DFT results

compound & system & method & remark & base-10 logarithm of the per-site net rate in s⁻¹ at 150 °C, assuming no competing reactions & base-10 logarithm of the per-site net rate in s⁻¹ at 250 °C, assuming no competing reactions & base-10 logarithm of the per-site net rate in s⁻¹ at 350 °C, assuming no competing reactions & base-10 logarithm of the per-site net rate in s⁻¹ at 450 °C, assuming no competing reactions \\
\hline
SiOCH model surface of methylated a-SiO₂ (2.8 Si-CH₃/nm², 1.4 OH/nm²) & reaction PhPO3H2 → C6H6O3P* + H* (by O-H scission, opening one of the surface's Si-O bonds; PhPO3H2 = phenylphosphonic acid), 1.45 nm² cell, gas at 10 Pa & transition-state theory on rev-vdW-DF2//r2SCAN+rVV10 & this method missed its lab check on sticking probabilities; a lower path may exist; one patch of a glass that a learned potential made; the product can fall back, so it assumes a further step that takes 1 s; the slab may have a lower form; with estimated vibrations & -9.6 & -10.5 & -11.3 & -11.9 \\